Simulation summary

| crystal | symmetry | functional | remark | energy of mixing from LiSr4Ta3O12 and LiSr4Nb3O12 in the Im-3m structure [meV/atom] |
|---|---|---|---|---|
| NbTa2Sr4LiO12 | I4/mmm | PBEsol | doubtful: the cell and its end members may not have kept one structure | -0.283 |